## wurtzite beryllium monoxide (P6$_3$mc, hexagonal), (H$_{\mathrm{i}}$–V$_{\mathrm{O}}$) defect complex, charge +1, C3v symmetry, local vibrational mode: the highest of 2, 2-fold degenerate
r²SCAN results
remark: the H fills the vacancy; may lie within the host's longitudinal optical band
harmonic wavenumber: 1154 cm-1